bare W(110), reaction SiH2(NEt2)2 → SiH(NEt2)2* + H* (SiH2(NEt2)2 = bis(diethylamino)silane) at a full inhibitor layer of butanethiol (bound by BuSH → C4H9* + S* + ½ H2; 2.7 per nm²), less one molecule per cell,, 1.48 nm² cell by r2SCAN+rVV10 (remark: an unconfirmed saddle) -> d(Si–H) of the reacting pair at the TS 2.03 angstrom, d(Si–W) of the reacting pair at the TS 2.49 angstrom, d(H–W) of the reacting pair at the TS 1.79 angstrom